Calculated properties

Formula  Symmetry  Method  Result
triclinic P$_{4}$O$_{7}$Se  #2  r²SCAN+rVV10  mean P Bader volume 9.6 Å^3; mean O Bader volume 15.9 Å^3; mean Se Bader volume 36.8 Å^3
RbLi2YCl6  R-3  r²SCAN+rVV10  mean Rb Bader volume 28.0 Å^3; mean Li Bader volume 3.7 Å^3; mean Y Bader volume 13.7 Å^3; mean Cl Bader volume 33.0 Å^3
rhombohedral K$_{4}$VF$_{6}$  #167  r²SCAN+U  mean K Bader volume 19.1 Å^3; mean V Bader volume 9.9 Å^3; mean F Bader volume 15.9 Å^3
orthorhombic Zr$_{3}$Co$_{6}$Si$_{5}$  #59  r2SCAN meta-GGA  mean Zr Bader volume 12.7 Å^3; mean Co Bader volume 12.9 Å^3; mean Si Bader volume 14.0 Å^3
rhombohedral Zn$_{6}$Ga  #148  r2SCAN meta-GGA  mean Zn Bader volume 15.4 Å^3; mean Ga Bader volume 18.0 Å^3
Y3MgAgAu2In2  Amm2  r2SCAN meta-GGA  mean Y Bader volume 16.5 Å^3; mean Mg Bader volume 7.6 Å^3; mean Ag Bader volume 29.1 Å^3; mean Au Bader volume 33.7 Å^3; mean In Bader volume 25.8 Å^3
cubic Nb$_{6}$OsPt  #200  r2SCAN meta-GGA  mean Nb Bader volume 15.0 Å^3; mean Os Bader volume 24.0 Å^3; mean Pt Bader volume 23.5 Å^3
triclinic Tl$_{2}$NpTe$_{2}$O$_{8}$  #2  r²SCAN+U  mean Tl Bader volume 30.9 Å^3; mean Np Bader volume 14.1 Å^3; mean Te Bader volume 20.7 Å^3; mean O Bader volume 15.6 Å^3
YNi2Si2  I4/mmm  r2SCAN meta-GGA  mean Y Bader volume 14.3 Å^3; mean Ni Bader volume 14.0 Å^3; mean Si Bader volume 15.8 Å^3
monoclinic Rb$_{2}$ZnBiH  #11  r²SCAN+rVV10  mean Rb Bader volume 32.4 Å^3; mean Zn Bader volume 23.2 Å^3; mean Bi Bader volume 58.2 Å^3; mean H Bader volume 16.3 Å^3
hexagonal LuCo$_{6}$Ge$_{6}$  #191  r2SCAN meta-GGA  mean Lu Bader volume 13.0 Å^3; mean Co Bader volume 11.4 Å^3; mean Ge Bader volume 14.8 Å^3
triclinic Cs$_{3}$MnO$_{3}$  #2  r²SCAN+U  mean Cs Bader volume 33.8 Å^3; mean Mn Bader volume 12.3 Å^3; mean O Bader volume 17.4 Å^3
monoclinic Rb$_{2}$NpPuSe$_{4}$  #10  r²SCAN+rVV10  mean Rb Bader volume 28.7 Å^3; mean Np Bader volume 22.5 Å^3; mean Pu Bader volume 22.1 Å^3; mean Se Bader volume 38.3 Å^3
tetragonal Ba$_{2}$Ca$_{2}$Sb$_{2}$S  #139  r²SCAN+rVV10  mean Ba Bader volume 32.3 Å^3; mean Ca Bader volume 14.6 Å^3; mean Sb Bader volume 60.9 Å^3; mean S Bader volume 28.9 Å^3
tetragonal BaRuZnP  #129  r2SCAN meta-GGA  mean Ba Bader volume 29.0 Å^3; mean Ru Bader volume 16.6 Å^3; mean Zn Bader volume 29.1 Å^3; mean P Bader volume 21.0 Å^3
NbVCu2Si4  P4mm  r2SCAN meta-GGA  mean Nb Bader volume 13.8 Å^3; mean V Bader volume 10.1 Å^3; mean Cu Bader volume 11.6 Å^3; mean Si Bader volume 14.7 Å^3